Simulation summary

Ga-Zn-O in the amorphous phase (Ga:Zn at. ratio 1:2), Zn atom (bonded to 3 O; to 4 O without the defect; 2.05 Å from the defect) at an O vacancy with one H 2.6 Å away (charge -1; as H on metal; the missing O was bonded to 4 Zn; the metals nearest to the vacant site are Zn at 1.5 Å, Zn at 1.6 Å, Zn at 1.8 Å, Zn at 2.1 Å and Zn at 3.5 Å) by DFT-r2SCAN (remark: such values missed their lab check; a learned potential made the glass; metals trap two of the electrons, and in HSE06 such forms are almost never as stable as charge +1) → nuclear quadrupole coupling constant C_Q of ⁶⁷Zn 34.1 MHz, η$_{Q}$ 0.77
amorphous oxide with a metal composition of In:Ga:Zn = 1:3:6, Zn atom (bonded to 4 O; 3.57 Å from the defect) at an O vacancy with one H 2.5 Å away (charge -1; as H on metal; the missing O was bonded to 1 Ga and 2 Zn; the metals nearest to the vacant site are Zn at 1.3 Å, Ga at 1.7 Å, Ga at 2.8 Å, Zn at 2.9 Å and Zn at 3.4 Å) by DFT-r2SCAN (remark: such values missed their lab check; a learned potential made the glass; metals trap two of the electrons, and in HSE06 such forms are almost never as stable as charge +1) → nuclear quadrupole coupling constant C_Q of ⁶⁷Zn -13.5 MHz, η$_{Q}$ 0.59
Ga-Zn-O in the amorphous phase (Ga:Zn at. ratio 1:5), Zn atom (bonded to 4 O; 3.26 Å from the defect) at an O vacancy holding one H (charge +1; as H on metal; the missing O was bonded to 5 Zn; nearest metals Zn at 1.9 Å, Zn at 2.3 Å, Zn at 2.3 Å, Zn at 2.4 Å and Zn at 2.7 Å) by HSE06 on r2SCAN geometries (remark: such values missed their lab check; a learned potential made the glass) → nuclear quadrupole coupling constant C_Q of ⁶⁷Zn 30.0 MHz
In-Zn-O in the amorphous phase (In:Zn at. ratio 1:1), Zn atom (bonded to 4 O; 2.53 Å from the defect) at an O vacancy holding two H (charge 0; as two H on metals; the missing O was bonded to 3 In; nearest metals In at 1.9 Å, In at 2.3 Å, In at 2.4 Å, Zn at 3.2 Å and Zn at 3.3 Å) by LAK on r2SCAN geometries (remark: such values missed their lab check; a learned potential made the glass; includes a lasting rearrangement of the glass) → nuclear quadrupole coupling constant C_Q of ⁶⁷Zn 21.2 MHz
amorphous In-Ga-Zn oxide (In:Ga:Zn = 2:1:3), Zn atom (neighbours O at 1.90, 1.98, 1.99 and 2.04 Å; nearest metal Zn at 2.82 Å; 2.39 Å from the defect) at an O vacancy (charge +2; the missing O was bonded to 2 In and 1 Zn; nearest metals Zn at 2.4 Å, Zn at 2.6 Å, In at 2.7 Å, In at 3.0 Å and In at 3.1 Å) by DFT-r2SCAN (remark: such values missed their lab check; a learned potential made the glass) → nuclear quadrupole coupling constant C_Q of ⁶⁷Zn -21.1 MHz, η$_{Q}$ 0.16
In-Zn-O in the amorphous phase (In:Zn at. ratio 1:5), Zn atom (bonded to 4 O; to 5 O without the defect; 2.42 Å from the defect) at interstitial H (charge -1; as a hydroxyl; nearest metals Zn at 2.4 Å, Zn at 2.5 Å, Zn at 2.7 Å, Zn at 2.8 Å and In at 2.8 Å) by DFT-r2SCAN (remark: such values missed their lab check; a learned potential made the glass; it may ionize in a larger cell; metals trap two of the electrons, and in HSE06 such forms are almost never as stable as charge +1; includes a lasting rearrangement of the glass) → nuclear quadrupole coupling constant C_Q of ⁶⁷Zn 19.6 MHz, η$_{Q}$ 0.57
In-Zn-O in the amorphous phase (In:Zn at. ratio 1:2), Zn atom (bonded to 4 O; 2.62 Å from the defect) at interstitial H (charge -1; as a hydroxyl; nearest metals Zn at 2.5 Å, Zn at 2.6 Å, Zn at 2.6 Å, In at 2.7 Å and In at 2.7 Å) by DFT-r2SCAN (remark: such values missed their lab check; a learned potential made the glass; it may ionize in a larger cell; metals trap two of the electrons, and in HSE06 such forms are almost never as stable as charge +1; includes a lasting rearrangement of the glass) → nuclear quadrupole coupling constant C_Q of ⁶⁷Zn 18.9 MHz, η$_{Q}$ 0.54
Ga-Zn-O in the amorphous phase (Ga:Zn at. ratio 1:1), Zn atom (bonded to 4 O; 3.62 Å from the defect) at an O vacancy (charge 0; the missing O was bonded to 2 Ga and 2 Zn; nearest metals Ga at 1.2 Å, Ga at 1.6 Å, Zn at 2.4 Å, Zn at 2.4 Å and Zn at 3.4 Å) by DFT-r2SCAN (remark: such values missed their lab check; a learned potential made the glass; the sign means little, as η is near 1) → nuclear quadrupole coupling constant C_Q of ⁶⁷Zn 12.3 MHz, η$_{Q}$ 0.95
In-Zn-O in the amorphous phase (In:Zn at. ratio 1:3), Zn atom (bonded to 4 O; 3.42 Å from the defect) at an O vacancy with one H 2.4 Å away (charge -1; as H on metal; the missing O was bonded to 1 In and 3 Zn; the metals nearest to the vacant site are In at 1.7 Å, Zn at 1.8 Å, Zn at 2.0 Å, Zn at 2.3 Å and In at 3.3 Å) by LAK on r2SCAN geometries (remark: such values missed their lab check; a learned potential made the glass; it may ionize in a larger cell; metals trap two of the electrons, and in HSE06 such forms are almost never as stable as charge +1; the sign means little, as η is near 1) → nuclear quadrupole coupling constant C_Q of ⁶⁷Zn -10.1 MHz
Ga-Zn-O in the amorphous phase (Ga:Zn at. ratio 2:1), Zn atom (bonded to 4 O; 3.49 Å from the defect) at interstitial H (charge -1; as H on metal; nearest metals Zn at 1.7 Å, Zn at 1.7 Å, Ga at 2.5 Å, Ga at 3.1 Å and Ga at 3.3 Å) by HSE06 on r2SCAN geometries (remark: such values missed their lab check; a learned potential made the glass; usually not the lowest form at this charge; includes a lasting rearrangement of the glass; the sign means little, as η is near 1) → nuclear quadrupole coupling constant C_Q of ⁶⁷Zn -14.4 MHz
amorphous oxide with a metal composition of In:Ga:Zn = 1:1:4, Zn atom (bonded to 4 O; 2.60 Å from the defect) at interstitial H (charge -1; as a hydroxyl; nearest metals Zn at 2.3 Å, Zn at 2.5 Å, Zn at 2.5 Å, Zn at 2.6 Å and Ga at 2.9 Å) by DFT-r2SCAN (remark: such values missed their lab check; a learned potential made the glass; it may ionize in a larger cell; metals trap two of the electrons, and in HSE06 such forms are almost never as stable as charge +1; includes a lasting rearrangement of the glass) → nuclear quadrupole coupling constant C_Q of ⁶⁷Zn -16.3 MHz, η$_{Q}$ 0.38
amorphous oxide with a metal composition of In:Ga:Zn = 2:3:1, Zn atom (bonded to 5 O at 1.92 to 2.39 Å), defect-free, melt-quenched sample 4 by r2SCAN with semicore states (remark: such values missed their lab check; a learned potential made the glass) → nuclear quadrupole coupling constant C_Q of ⁶⁷Zn 21.8 MHz
amorphous oxide with a metal composition of In:Ga:Zn = 5:1:6, Zn atom (bonded to 4 O; 2.75 Å from the defect) at an O vacancy holding two H (charge +2; as one H on metal and a hydroxyl; the missing O was bonded to 2 In and 1 Ga; nearest metals Ga at 1.8 Å, In at 2.3 Å, In at 2.4 Å, Zn at 3.4 Å and Zn at 3.7 Å) by DFT-r2SCAN (remark: such values missed their lab check; a learned potential made the glass; the sign means little, as η is near 1) → nuclear quadrupole coupling constant C_Q of ⁶⁷Zn 18.1 MHz, η$_{Q}$ 0.91
amorphous InGaZnO4 of low density (4.75 g/cm³), Zn atom (bonded to 4 O; 3.51 Å from the defect) at an O vacancy holding two H (charge 0; as two H on metals; the missing O was bonded to 1 In and 3 Zn; nearest metals Zn at 1.8 Å, In at 1.9 Å, Zn at 2.0 Å, Zn at 3.2 Å and Zn at 3.2 Å) by LAK on r2SCAN geometries (remark: such values missed their lab check; a learned potential made the glass; includes a lasting rearrangement of the glass; the sign means little, as η is near 1) → nuclear quadrupole coupling constant C_Q of ⁶⁷Zn -24.8 MHz
amorphous oxide with a metal composition of In:Ga:Zn = 2:1:2, Zn atom (bonded to 4 O; 3.28 Å from the defect) at an O vacancy with one H 3.5 Å away (charge -1; as H on metal; the missing O was bonded to 1 In, 1 Ga and 1 Zn; the metals nearest to the vacant site are Zn at 1.7 Å, In at 1.9 Å, In at 2.4 Å, Zn at 3.3 Å and In at 3.4 Å) by DFT-r2SCAN (remark: such values missed their lab check; a learned potential made the glass; it may ionize in a larger cell; metals trap two of the electrons, and in HSE06 such forms are almost never as stable as charge +1) → nuclear quadrupole coupling constant C_Q of ⁶⁷Zn -29.5 MHz, η$_{Q}$ 0.59
amorphous In-Ga-Zn oxide (In:Ga:Zn = 1:1:2), Zn atom (bonded to 3 O and 1 H; to 4 O without the defect; 1.87 Å from the defect) at an O vacancy holding one H (charge +1; as H on metal; the missing O was bonded to 1 Ga and 2 Zn; nearest metals Ga at 1.9 Å, Zn at 1.9 Å, Zn at 2.5 Å, Ga at 3.3 Å and Zn at 3.4 Å) by HSE06 on r2SCAN geometries (remark: such values missed their lab check; a learned potential made the glass; the sign means little, as η is near 1) → nuclear quadrupole coupling constant C_Q of ⁶⁷Zn 27.8 MHz